DFT results

Crystal & Symmetry & Functional & Result \\
\hline
Ti2CoNi & P4/mmm, No. 123 & DFT-r2SCAN & mean atoms-in-molecules (AIM) charge on Ti 1.32 e; mean atoms-in-molecules (AIM) charge on Co -1.28 e; mean atoms-in-molecules (AIM) charge on Ni -1.36 e \\
RhPt3Al2 & Pmc21 & DFT-r2SCAN & mean atoms-in-molecules (AIM) charge on Rh -0.76 e; mean atoms-in-molecules (AIM) charge on Pt -1.21 e; mean atoms-in-molecules (AIM) charge on Al 2.20 e \\
Rb4La3CeS8 & R-3m, No. 166 & r2SCAN+rVV10 & mean atoms-in-molecules (AIM) charge on Rb 0.80 e; mean atoms-in-molecules (AIM) charge on La 1.92 e; mean atoms-in-molecules (AIM) charge on Ce 1.89 e; mean atoms-in-molecules (AIM) charge on S -1.36 e \\
TiVCu & P4/nmm & DFT-r2SCAN & mean atoms-in-molecules (AIM) charge on Ti 1.04 e; mean atoms-in-molecules (AIM) charge on V -0.28 e; mean atoms-in-molecules (AIM) charge on Cu -0.75 e \\
Ca2NiRhN2 & Pmmm, No. 47 & DFT-r2SCAN & mean atoms-in-molecules (AIM) charge on Ca 1.45 e; mean atoms-in-molecules (AIM) charge on Ni 0.11 e; mean atoms-in-molecules (AIM) charge on Rh -0.16 e; mean atoms-in-molecules (AIM) charge on N -1.42 e \\
RbTl4I5 & Immm & r2SCAN+rVV10 & mean atoms-in-molecules (AIM) charge on Rb 0.81 e; mean atoms-in-molecules (AIM) charge on Tl 0.59 e; mean atoms-in-molecules (AIM) charge on I -0.64 e \\
IrSi3As2 & P1, No. 1 & DFT-r2SCAN & mean atoms-in-molecules (AIM) charge on Ir -1.23 e; mean atoms-in-molecules (AIM) charge on Si 1.05 e; mean atoms-in-molecules (AIM) charge on As -0.96 e \\
PdAgZnGa & F-43m & DFT-r2SCAN & mean atoms-in-molecules (AIM) charge on Pd -0.62 e; mean atoms-in-molecules (AIM) charge on Ag -0.22 e; mean atoms-in-molecules (AIM) charge on Zn 0.44 e; mean atoms-in-molecules (AIM) charge on Ga 0.41 e \\